Computed values

* H/Si0.5Ge0.5(100)-(2×1) at a coverage of one H on each dimer atom, etch step (*Ge)GeH3 + *Ge-H → *Ge + *Ge + GeH4(g) (GeH4 leaving, with a neighbour's H; once the site has reacted with 2 H2), 1.22 nm² cell: r²SCAN+rVV10 (remark: one random arrangement of the alloy; so low a frequency is only rough) lower bound for the imaginary wavenumber at the transition state 187 cm^-1